Simulation summary

vdW-DF2 run on C16H22Br6F2P2Sn (P-1) finished: electron effective mass m* = 1.62 m_0
PBEsol run on trigonal Pb1 S5 Se1 Zn5 (P3m1, trigonal) finished: electron effective mass m* = 0.97 m_0
r2SCAN run on K3TaSe4 (I-42m) finished: electron effective mass m* = 1.12 m_0
PBEsol run on orthorhombic H1 I1 Mn1 O1 (Pmc21, orthorhombic), -3% (010) biaxial strain finished: electron effective mass m* = 0.44 m_0
LDA run on NaCaIrH6 (P42/mmc) (remark: doubtful) finished: electron effective mass m* = 0.51 m_0
PBEsol run on rhombohedral Mg3 S1 Te3 Zn1 (R3m, rhombohedral) finished: electron effective mass m* = 0.18 m_0
r2SCAN+rVV10 run on Ge2Pb3ZnO6 (P4mm) finished: electron effective mass m* = 0.47 m_0
PBEsol run on LiGaSe2 (P-4m2) finished: electron effective mass m* = 0.16 m_0